Relaxed structures from a DFT study of Mn on Al's site at the As core of the perfect 60° dislocation in AlAs (F-43m)

They can include metastable forms and reference structures, such as a clean host or a free molecule. Learned potentials proposed many of the starting structures, and made any amorphous part.

The defect in the dipole's cell (Al287As288Mn, charge -2, net moment 6 μB), relaxed in r2SCAN:
576
Lattice="18.933 -19.7561 -0.9002 22.6942 19.7561 0.4501 0 0 16.0645" pbc="T T T"
As 24.821 -0.429 -0.273
As 23.027 -3.707 -0.019
Al 18.331 -2.874 -0.029
Al 25.336 -2.861 -0.017
As 20.886 -6.995 0.146
Al 23.196 -6.171 0.117
As 16.092 -3.752 0.07
As 30.366 -3.419 0.134
As 20.652 -16.874 0.21
Al 23.026 -16.042 0.205
As 23.206 -13.571 0.228
Al 25.575 -12.782 0.237
As 25.626 -10.282 0.211
Al 20.943 -9.459 0.211
Al 27.969 -9.435 0.244
As 27.976 -6.912 0.173
Al 16.268 -6.193 0.218
Al 30.315 -5.982 0.23
Al 16.124 -16.061 0.269
As 16.287 -13.604 0.33
Al 18.591 -12.755 0.264
As 18.636 -10.296 0.264
As 11.128 -0.628 0.348
Al 14.069 -9.495 0.39
As 14.011 -7.069 0.396
Al 11.63 -3.003 0.42
Al 32.916 -2.759 0.432
As 11.781 -10.312 0.518
Al 9.464 -6.376 0.627
As 40.487 -0.441 0.605
Al 35.988 0.417 0.626
As 7.143 -7.06 0.737
As 33.612 -0.373 0.67
As 9.457 -3.995 0.753
As 36.514 2.844 0.786
Al 5.157 -2.848 0.889
Al 34.482 7.03 0.908
Al 32.171 3.933 0.965
As 32.165 6.338 1.018
As 5.709 -0.439 1.079
Al 8.122 0.35 1.075
Al 1.222 0.446 1.051
As 8.753 2.726 1.118
As 29.899 3.158 1.139
Al 29.844 10.284 1.118
As 11.334 6.049 1.223
Al 27.574 7.099 1.207
As 13.683 9.47 1.236
As 27.537 9.52 1.22
Mn 11.301 3.422 1.276
As 25.327 6.186 1.309
Al 13.637 6.943 1.293
As 20.683 9.445 1.331
Al 16.024 10.28 1.305
Al 22.988 10.288 1.305
As 23.046 12.747 1.333
As 16.096 12.766 1.304
Al 18.453 13.568 1.347
Al 25.35 13.613 1.294
As 16.252 2.843 1.427
Al 25.467 3.736 1.371
As 18.412 6.148 1.367
Al 20.718 6.98 1.362
As 18.661 16.032 1.404
As 25.529 16.064 1.373
Al 21.035 16.883 1.414
As 14.408 -0.527 1.528
As 23.221 2.86 1.465
Al 18.555 3.678 1.456
Al 16.649 0.393 1.627
As 21.358 -0.441 1.713
As 28.257 -0.373 1.708
Al 23.621 0.42 1.698
Al 30.275 0.89 1.866
As 19.52 -3.717 2.001
As 26.623 -3.652 2.034
Al 21.8 -2.878 1.96
As 24.405 -6.979 2.14
Al 19.706 -6.171 2.146
Al 14.915 -2.905 2.055
Al 28.969 -2.754 2.072
Al 19.541 -16.039 2.227
Al 22.056 -12.747 2.237
As 22.11 -10.276 2.221
Al 24.443 -9.459 2.209
As 17.425 -7.018 2.225
Al 26.732 -6.131 2.16
As 17.211 -16.906 2.265
As 19.724 -13.578 2.265
As 29.121 -10.306 2.276
Al 17.491 -9.468 2.277
As 31.485 -6.883 2.266
Al 15.184 -12.753 2.352
As 15.204 -10.313 2.383
Al 12.865 -6.266 2.42
Al 33.868 -6.139 2.405
As 12.741 -3.851 2.411
As 34.042 -3.661 2.449
Al 10.631 -9.539 2.548
Al 36.475 -2.87 2.516
As 10.606 -7.137 2.61
As 37.05 -0.45 2.626
Al 39.412 0.416 2.621
Al 32.638 0.662 2.716
Al 6.055 -6.212 2.768
Al 8.454 -3.099 2.797
Al 35.496 3.763 2.815
As 6.138 -3.78 2.872
As 33.207 3.039 2.942
As 35.585 6.195 2.895
Al 31.024 7.103 3.049
As 9.02 -0.729 3.081
As 2.292 -0.409 3.057
Al 4.67 0.444 3.092
As 5.209 2.873 3.123
Al 7.65 3.61 3.116
As 7.796 6.114 3.149
As 30.997 9.513 3.105
Al 28.775 3.929 3.166
As 28.724 6.339 3.201
Al 10.178 6.917 3.19
Al 12.509 10.339 3.223
Al 26.409 10.327 3.241
As 12.729 2.71 3.321
As 14.885 6.125 3.316
Al 24.175 7.008 3.321
As 17.196 9.443 3.32
As 24.127 9.461 3.307
Al 19.524 10.267 3.339
As 26.441 12.764 3.287
As 26.612 2.904 3.382
Al 15 3.627 3.419
As 21.891 6.159 3.374
Al 17.208 6.961 3.361
As 19.595 12.735 3.353
Al 21.924 13.579 3.35
As 22.132 16.038 3.414
Al 24.468 16.919 3.397
Al 13.162 0.288 3.463
As 19.773 2.858 3.487
Al 22.052 3.701 3.46
As 17.884 -0.444 3.68
As 24.821 -0.429 3.743
Al 20.152 0.41 3.684
Al 27.056 0.484 3.674
As 23.027 -3.707 3.997
Al 18.33 -2.873 3.987
Al 25.335 -2.861 3.999
Al 23.196 -6.171 4.133
As 16.09 -3.75 4.083
As 20.649 -16.874 4.232
Al 23.021 -16.039 4.228
As 23.206 -13.569 4.246
Al 25.575 -12.781 4.245
As 25.624 -10.282 4.227
Al 20.943 -9.458 4.226
As 20.886 -6.995 4.161
As 27.975 -6.91 4.193
Al 16.267 -6.191 4.233
Al 30.315 -5.983 4.246
As 30.365 -3.42 4.151
Al 16.123 -16.061 4.286
As 16.286 -13.604 4.346
Al 18.591 -12.754 4.28
As 18.635 -10.295 4.28
Al 27.966 -9.431 4.262
Al 14.068 -9.494 4.405
As 14.011 -7.067 4.411
Al 11.626 -3.006 4.436
Al 32.915 -2.759 4.449
As 11.125 -0.63 4.356
As 11.781 -10.312 4.535
Al 9.463 -6.376 4.643
As 40.486 -0.441 4.623
Al 35.987 0.417 4.643
As 33.61 -0.373 4.686
As 7.142 -7.06 4.754
As 9.453 -3.994 4.769
As 36.513 2.844 4.803
Al 5.172 -2.836 4.903
Al 34.482 7.031 4.923
Al 32.17 3.933 4.981
As 32.165 6.338 5.034
As 5.759 -0.426 5.094
Al 8.214 0.343 5.082
Al 1.221 0.445 5.071
As 8.866 2.761 5.129
Al 29.844 10.284 5.134
As 29.899 3.157 5.154
Al 11.403 3.447 5.248
As 11.335 6.007 5.231
Al 27.574 7.099 5.223
As 13.674 9.453 5.25
As 27.537 9.52 5.236
As 25.327 6.186 5.325
Al 13.664 6.925 5.301
As 20.684 9.447 5.347
Al 16.02 10.27 5.319
Al 22.99 10.29 5.322
As 23.05 12.75 5.349
As 16.092 12.758 5.32
Al 25.354 13.617 5.31
Al 25.467 3.736 5.388
As 18.415 6.151 5.382
Al 20.721 6.982 5.378
Al 18.45 13.564 5.364
As 18.66 16.029 5.421
As 25.541 16.069 5.389
Al 21.034 16.882 5.431
As 16.278 2.841 5.457
As 23.221 2.86 5.481
Al 18.575 3.683 5.481
As 14.429 -0.539 5.559
As 21.36 -0.441 5.729
As 28.257 -0.373 5.724
Al 16.667 0.389 5.65
Al 23.622 0.421 5.713
Al 30.273 0.891 5.887
As 19.52 -3.717 6.017
Al 21.8 -2.879 5.976
As 26.623 -3.652 6.05
Al 14.923 -2.92 6.078
Al 28.968 -2.755 6.088
Al 19.54 -16.038 6.246
As 22.109 -10.275 6.237
Al 24.442 -9.459 6.225
As 17.425 -7.017 6.24
As 24.405 -6.98 6.155
Al 19.706 -6.172 6.161
Al 26.731 -6.13 6.178
As 17.21 -16.906 6.283
As 19.724 -13.577 6.281
Al 22.056 -12.744 6.253
As 29.126 -10.326 6.283
Al 17.49 -9.467 6.292
As 31.484 -6.89 6.281
Al 15.183 -12.752 6.368
As 15.204 -10.312 6.399
Al 12.864 -6.268 6.436
Al 33.867 -6.142 6.421
As 12.741 -3.851 6.427
As 34.041 -3.664 6.465
Al 36.474 -2.871 6.532
Al 10.631 -9.539 6.564
As 10.605 -7.136 6.626
As 37.049 -0.451 6.642
Al 39.411 0.416 6.638
Al 32.637 0.662 6.733
Al 6.055 -6.211 6.784
Al 8.452 -3.102 6.814
Al 35.495 3.764 6.83
As 6.137 -3.779 6.889
As 35.584 6.195 6.911
As 33.206 3.039 6.958
As 9.021 -0.731 7.116
As 2.307 -0.408 7.069
Al 4.69 0.442 7.098
As 5.245 2.873 7.125
Al 7.69 3.621 7.138
Al 31.024 7.103 7.065
As 30.997 9.513 7.121
Al 28.776 3.929 7.181
As 7.793 6.117 7.165
As 28.725 6.339 7.217
Al 10.171 6.895 7.223
Al 12.511 10.331 7.24
As 12.671 2.731 7.318
As 14.886 6.125 7.338
Al 24.176 7.008 7.338
As 17.195 9.441 7.336
As 24.128 9.461 7.323
Al 26.41 10.328 7.258
As 26.442 12.764 7.304
As 26.613 2.904 7.398
Al 14.998 3.635 7.416
As 21.893 6.16 7.39
Al 17.216 6.96 7.378
Al 19.524 10.266 7.355
As 19.596 12.734 7.369
Al 21.925 13.579 7.366
As 22.136 16.038 7.429
Al 24.474 16.92 7.41
Al 13.14 0.269 7.457
As 19.782 2.856 7.509
Al 22.058 3.702 7.479
As 17.892 -0.446 7.702
Al 20.159 0.408 7.702
Al 27.057 0.484 7.69
As 24.822 -0.429 7.759
As 23.028 -3.708 8.012
Al 18.335 -2.877 8.005
Al 25.335 -2.86 8.014
Al 23.195 -6.172 8.148
As 16.095 -3.754 8.104
As 20.663 -16.873 8.242
Al 23.043 -16.042 8.236
As 25.624 -10.284 8.243
Al 20.941 -9.458 8.243
As 20.886 -6.995 8.177
As 27.976 -6.92 8.205
As 30.365 -3.423 8.166
Al 16.119 -16.06 8.301
As 23.207 -13.57 8.26
Al 18.59 -12.753 8.295
Al 25.573 -12.781 8.27
As 18.635 -10.295 8.295
Al 27.969 -9.445 8.276
Al 16.269 -6.196 8.251
Al 30.314 -5.987 8.262
As 16.285 -13.603 8.362
Al 14.068 -9.495 8.422
As 14.011 -7.067 8.428
As 11.123 -0.635 8.385
Al 11.629 -3.013 8.455
Al 32.914 -2.761 8.464
As 11.781 -10.312 8.551
As 40.492 -0.441 8.636
Al 9.464 -6.376 8.66
As 33.609 -0.375 8.702
Al 35.985 0.417 8.658
As 7.143 -7.059 8.77
As 9.453 -3.993 8.787
As 36.51 2.844 8.818
Al 5.171 -2.837 8.921
Al 34.482 7.031 8.94
Al 32.17 3.933 8.997
As 32.165 6.338 9.05
As 5.753 -0.425 9.113
Al 8.2 0.34 9.113
Al 1.23 0.446 9.082
As 8.858 2.759 9.162
As 29.899 3.158 9.171
Al 27.575 7.099 9.239
Al 29.845 10.285 9.15
Al 11.369 3.459 9.286
As 11.332 6.01 9.26
As 25.328 6.186 9.342
Al 13.665 6.926 9.328
As 13.674 9.451 9.269
As 27.538 9.52 9.252
Al 16.021 10.269 9.337
Al 22.99 10.29 9.338
As 16.092 12.757 9.336
Al 25.353 13.617 9.327
Al 25.471 3.736 9.404
As 18.413 6.149 9.4
Al 20.722 6.981 9.394
As 20.683 9.445 9.363
As 23.049 12.749 9.365
Al 18.45 13.564 9.38
As 18.661 16.028 9.436
As 25.54 16.069 9.405
Al 21.036 16.882 9.445
As 16.257 2.839 9.463
As 23.227 2.859 9.498
Al 18.565 3.681 9.49
As 14.419 -0.53 9.563
As 21.364 -0.442 9.746
As 28.257 -0.373 9.74
Al 16.663 0.387 9.663
Al 23.626 0.42 9.731
Al 30.274 0.891 9.899
As 19.524 -3.719 10.034
Al 21.803 -2.88 9.992
As 26.623 -3.653 10.064
Al 14.92 -2.917 10.091
Al 28.969 -2.755 10.103
Al 24.441 -9.459 10.242
As 24.405 -6.979 10.171
Al 19.708 -6.174 10.178
Al 26.732 -6.131 10.19
As 17.209 -16.906 10.294
Al 19.539 -16.038 10.252
As 19.724 -13.577 10.295
Al 22.056 -12.744 10.268
As 22.108 -10.275 10.252
As 29.125 -10.326 10.302
Al 17.491 -9.47 10.309
As 17.427 -7.022 10.257
As 31.484 -6.89 10.298
Al 15.183 -12.753 10.384
As 15.204 -10.313 10.415
Al 33.867 -6.143 10.438
As 12.742 -3.852 10.447
Al 12.866 -6.269 10.453
As 34.041 -3.664 10.481
Al 36.474 -2.871 10.547
Al 10.631 -9.539 10.58
As 10.606 -7.136 10.643
Al 39.411 0.416 10.649
As 37.049 -0.451 10.656
Al 32.637 0.662 10.748
Al 6.054 -6.212 10.801
Al 8.452 -3.102 10.834
Al 35.495 3.763 10.847
As 6.137 -3.779 10.907
As 35.584 6.195 10.927
As 33.206 3.039 10.975
As 9.016 -0.731 11.142
As 2.304 -0.409 11.086
Al 4.686 0.443 11.12
As 5.242 2.874 11.144
Al 31.024 7.103 11.081
As 30.997 9.513 11.137
Al 7.687 3.621 11.178
Al 28.777 3.929 11.199
As 7.792 6.118 11.187
As 28.725 6.339 11.234
As 12.665 2.73 11.318
Al 10.17 6.896 11.259
As 24.127 9.461 11.339
Al 12.51 10.331 11.26
Al 26.409 10.328 11.274
As 26.441 12.764 11.32
As 26.614 2.903 11.416
Al 14.994 3.634 11.434
As 14.885 6.125 11.359
As 21.892 6.159 11.407
Al 17.214 6.96 11.397
Al 24.176 7.008 11.354
As 17.195 9.44 11.354
Al 19.523 10.266 11.371
As 19.595 12.734 11.385
Al 21.924 13.579 11.382
As 22.135 16.038 11.445
Al 24.473 16.92 11.427
Al 13.139 0.267 11.474
As 19.78 2.856 11.516
Al 22.057 3.701 11.491
As 17.89 -0.447 11.713
Al 20.158 0.408 11.716
Al 27.058 0.484 11.707
As 24.823 -0.43 11.776
As 23.028 -3.708 12.03
Al 18.335 -2.878 12.019
Al 25.337 -2.861 12.031
As 16.097 -3.759 12.114
Al 23.018 -16.038 12.244
As 20.887 -6.996 12.194
As 27.975 -6.911 12.218
Al 23.196 -6.172 12.165
As 30.365 -3.42 12.182
As 20.647 -16.874 12.252
Al 16.123 -16.061 12.316
As 23.205 -13.568 12.274
Al 18.591 -12.755 12.312
Al 25.573 -12.779 12.294
As 18.636 -10.296 12.312
As 25.624 -10.281 12.258
Al 20.943 -9.459 12.26
Al 27.966 -9.432 12.29
Al 16.271 -6.199 12.265
Al 30.315 -5.983 12.277
As 16.286 -13.604 12.378
Al 14.069 -9.497 12.438
As 14.012 -7.07 12.444
As 11.122 -0.634 12.405
Al 11.628 -3.013 12.476
Al 32.915 -2.759 12.48
As 11.781 -10.313 12.567
Al 9.464 -6.376 12.676
As 33.61 -0.373 12.717
As 40.485 -0.442 12.65
Al 35.987 0.417 12.673
As 7.143 -7.06 12.786
As 9.453 -3.994 12.805
As 36.513 2.844 12.833
Al 5.169 -2.837 12.939
Al 32.171 3.933 13.014
Al 34.482 7.03 12.956
As 5.751 -0.426 13.132
Al 8.199 0.345 13.141
Al 1.22 0.445 13.094
As 32.165 6.338 13.066
As 8.858 2.76 13.192
As 29.9 3.157 13.188
Al 29.844 10.284 13.166
Al 11.395 3.447 13.325
As 11.332 6.007 13.287
Al 27.574 7.099 13.255
As 13.674 9.453 13.287
As 27.537 9.52 13.268
Al 25.353 13.617 13.343
Al 25.467 3.736 13.42
As 18.414 6.149 13.418
As 25.327 6.186 13.358
Al 13.661 6.925 13.352
Al 20.72 6.981 13.411
As 20.684 9.446 13.379
Al 16.02 10.27 13.355
Al 22.99 10.29 13.354
As 23.049 12.749 13.381
As 16.092 12.758 13.352
Al 18.45 13.564 13.396
As 25.538 16.068 13.421
As 16.271 2.84 13.471
As 23.222 2.859 13.514
Al 18.57 3.68 13.5
As 18.659 16.028 13.452
Al 21.033 16.882 13.46
As 14.426 -0.545 13.571
Al 16.66 0.388 13.675
Al 23.623 0.42 13.746
As 21.36 -0.442 13.762
As 28.257 -0.373 13.757
Al 30.274 0.891 13.922
Al 21.801 -2.879 14.009
As 19.522 -3.718 14.05
As 26.624 -3.652 14.081
Al 14.923 -2.923 14.101
Al 28.969 -2.755 14.12
As 24.406 -6.979 14.188
Al 19.707 -6.173 14.195
Al 26.733 -6.131 14.208
As 17.211 -16.906 14.312
Al 19.541 -16.039 14.273
As 19.724 -13.578 14.312
Al 22.056 -12.747 14.286
As 22.11 -10.276 14.269
As 29.121 -10.307 14.309
Al 17.491 -9.469 14.325
Al 24.443 -9.459 14.259
As 17.426 -7.019 14.274
As 31.485 -6.883 14.313
Al 15.184 -12.753 14.4
As 15.204 -10.313 14.432
Al 12.866 -6.271 14.469
Al 33.868 -6.139 14.454
As 12.745 -3.856 14.462
As 34.042 -3.661 14.497
Al 10.631 -9.54 14.596
Al 36.475 -2.87 14.563
As 10.606 -7.138 14.658
As 37.05 -0.45 14.673
Al 39.412 0.416 14.667
Al 6.054 -6.213 14.817
Al 32.639 0.662 14.765
As 6.136 -3.781 14.923
Al 8.45 -3.099 14.852
Al 35.497 3.763 14.863
As 35.585 6.195 14.944
As 33.208 3.04 14.991
As 2.29 -0.41 15.099
Al 4.666 0.444 15.127
As 5.204 2.873 15.146
Al 31.024 7.103 15.097
As 9.011 -0.732 15.168
Al 7.639 3.613 15.193
Al 28.775 3.929 15.214
As 7.795 6.116 15.201
As 28.724 6.339 15.25
As 30.997 9.513 15.153
As 12.697 2.72 15.324
Al 10.177 6.917 15.289
Al 12.509 10.339 15.276
Al 26.409 10.327 15.29
As 26.44 12.763 15.336
As 26.612 2.904 15.431
Al 14.98 3.625 15.43
As 14.882 6.124 15.379
As 21.891 6.159 15.423
Al 17.207 6.959 15.413
Al 24.175 7.007 15.37
As 17.196 9.441 15.37
As 24.127 9.46 15.355
Al 19.523 10.266 15.387
As 19.595 12.734 15.401
Al 21.923 13.579 15.397
Al 24.467 16.918 15.441
Al 13.134 0.29 15.46
As 19.774 2.857 15.536
Al 22.052 3.7 15.509
As 22.131 16.038 15.46
As 17.884 -0.444 15.731
Al 20.152 0.41 15.732
Al 27.056 0.484 15.723
